crystal; symmetry; case; functional; density of states within about 0.4 eV of the Fermi level [states/eV per atom]
Zr2Ta5C7; P-1, #2; -; PBE; 0.287
IrCuAl4; I422, #97; substitutional Ru impurity at the Ir site, substitution level 1/4; PBEsol; 0.425